Simulation summary

1. reaction Rh(EtCp)(cod)* → Rh(cyclo[CH2CH2CHCHCH2CHCHCH])(EtCp)* + H* on Rh(111) precovered with 5.7 NH per nm², 1.57 nm² cell, cod: 1,5-cyclooctadiene: rev-vdW-DF2 (remark: this method missed its lab check on clean surfaces' barriers; any barrier to entering the layer is left out) apparent activation energy relative to the gas-phase reactant 0.11 eV
2. MoOF4 adsorbed on Mo(110) with a precoverage of 10.7 CO nm⁻², surface cell area 1.12 nm²: RPBE//rev-vdW-DF2 (remark: a rough estimate, and no saddle; the path's top lies elsewhere) E_pen through the adlayer (relative to the gas phase) 2.93 eV
3. AlN in P63mc, cleavage through a sheet of Ge on Al sites in the (10-10) plane, wurtzite structure, 1.62 Ge per nm² or 1 per 4 primitive cells of the plane, neutral cell, cut between atomic planes 1.79 Å apart, with Al and N outermost on both sides: r2SCAN+rVV10 on r2SCAN geometries (remark: not checked against measurements) change in unrelaxed cleavage energy per Ge atom with respect to the pristine crystal -2.79 eV, ideal cleavage strength (rigid separation, estimated at the opening where the r2SCAN stress peaks) 39.9 GPa, relative change in cohesive strength vs. the pure crystal (estimated at the r2SCAN peak-stress separation) -12.1 %
4. SiH3N(CH3)2* scission to SiH2N(CH3)2* + H* over Ni-terminated δ-phase Ni2Si (100) (lattice axes b < a < c) carrying 2.9 preadsorbed CH2CHCH2 per nm², surface cell area 1.05 nm²: rev-vdW-DF2 (remark: this method missed its lab check on clean surfaces' barriers; the layer rearranges into a higher form than its reference, and a lower one may exist; it may split as it lands; the top lies below the separated reactants or products) activation energy (Ea) relative to the adsorbed reactant state -0.07 eV
5. electron-induced dipolar dissociation of gaseous MnCl(CO)3 into Cl⁻ and Mn(CO)3⁺: CCSD(T)//ωB97X-D3(BJ) (remark: not checked against measurements; some of this molecule's thresholds have a large triples correction) thermochemical threshold at 0 K 7.59 eV
6. Si, H–Pd defect pair (H_i–Pd_Si), charge-state-specific ground-state geometry: HSE ε(0/1+) − Ev 0.46 eV, pressure coefficient of the energy separation from the VBM up to the (+1/0) level 1 meV/GPa, ∂(E_CBM − ε(+1/0))/∂P -18 meV/GPa
7. missing O atom near the interface of amorphous La2O3 with amorphous SiO2, 2-coordinated site (all Si) in amorphous SiO2, 3.3 Å away from interface 1: HISS (remark: one site in one model; not converged with the cell's size; the same calculation in HSE06 missed its lab check) U_eff (q = -1) -0.81 eV
8. InN (P63mc) with Te on 1.39% of the N sites (4.5×10²⁰ cm⁻³), periodic array of neutral dopants, at the undoped r2SCAN lattice, no spin-orbit coupling: r²SCAN (remark: not checked against measurements) doped-to-undoped band velocity ratio at the Fermi surface, corrected for supercell band folding 1, unfolded spectral weight at the Fermi level 97 %, relative Te weight in the band's Fermi-surface states 0.8 %, percentage contribution of the replaced atom to the undoped band at the Fermi level 0.8 %
9. a-SiO2 surface at a coverage of 4.1 OH/nm², band of the symmetric Si-Cl stretch of Cl bonded to Si (the higher in wavenumber of 2 such; one mode per cell) at the reacting site after the step O-H* + Si2Cl6 → O-Si(SiCl3)Cl2* + HCl (SiCl3 = trichlorosilyl), cell area 1.5 nm²: r2SCAN+rVV10 (remark: not checked against measurements; one small patch, and a learned potential made the glass; the product may have lower forms; less sure, as it couples to atoms that were held) IR intensity per cell from the dynamic dipole normal to the surface 25 km/mol
10. second intermediate in the aqueous cleavage of the B-O bond of BF2-OSi(OH)3 (a cluster model of borosilicate glass) by OH⁻ with N(CH3)4⁺, 3 further explicit waters, etchant at 1 mol/L, its parts already together, associative path; at this point: adduct: ωB97M-V/SMD//B3LYP-D4 Wiberg bond index (WBI) for the B-O bond to the departing group 0.46, IAO partial charge of the central B 0.96 e, IAO charge q(O) of the leaving atom -0.80 e
11. bare (0001)-oriented cobalt surface, surface Co atom (bonded to H and 9 Co, and to Si of the adsorbate; 0.1 Å above the adsorbate-free surface's top heavy atom) beside the adsorbed product of the step SiH2Cl* → SiH2* + Cl* (earlier: SiH2Cl2 dissociates at its bond to Cl), adsorbate coverage of 1.19 per nm²: PBEsol ΔSCF on r2SCAN+rVV10 geometries (remark: its lab check passed, but had no case like this; the product may have lower forms; about the mean of a spin-split line) Co 2p3/2 binding energy shift relative to the substrate peak -0.02 eV
12. hydroxylated α-Al2O3(0001), with 15.3 bridging OH per nm², band of the Al-O stretch of OH bonded to two Al and Hf (the higher in wavenumber of 2 such; one mode per cell) at the reacting site after the step O-H* + O-HfCl3* → (O)2HfCl2* + HCl (earlier: HfCl4 binds at O-H and loses Cl as HCl), 1.4 nm² cell: rev-vdW-DF2 (remark: not checked against measurements; the product may have lower forms; less sure, as it couples to atoms that were held) IR intensity per cell from the dynamic dipole normal to the surface 11 km/mol
13. the gas-phase ion-pair formation e⁻ + ScCl3(PMe3) → ScCl3⁻ + PMe3⁺ + e⁻: B2GP-PLYP-D3(BJ)//ωB97X-D3(BJ) (remark: not checked against measurements) thermochemical threshold at 0 K 7.62 eV
14. TiF4 adsorbed on Al-terminated γ-TiAl(110) precovered with 17.5 Al per nm², surface cell area 1.37 nm²: rev-vdW-DF2 net atoms-in-molecules (AIM) charge of the adsorbate -2.10 e, work function shift upon adsorption -0.05 eV, top harmonic vibrational frequency of the adsorbed species 461 cm-1
15. bare θ-TaN(0001), ending in Ta, ordered monolayer of the amine C10H6F17N (R-NH2 → RNH2*, R = 1H,1H,2H,2H-perfluorodecyl), 2.69 molecules per nm², 1 per cell: rev-vdW-DF2 (remark: not checked against measurements; the uncoated surface has a lower, rebuilt form) energy change per molecule on reaction of the gas with the uncoated surface (negative if energy is released) -1.85 eV, reaction energy per unit area relative to the uncoated surface and gas-phase molecules (negative = favorable) -5.0 eV/nm²
16. monoclinic HfO2, Cu–La defect pair (Cu_i–La_Hf), total magnetization (μB): 1 for q = +1, 0 for q = 0: r²SCAN (remark: one vibration describes it poorly; the host also self-traps holes; such barriers missed their lab check, and real ones can be far lower) non-radiative hole-capture barrier by Marcus theory, starting from charge state 0 0.03 eV